Calculated properties

Task: estimate the r2SCAN+rVV10 result for SiTeSe [C2/m].
Answer: V/N 32 Å^3/atom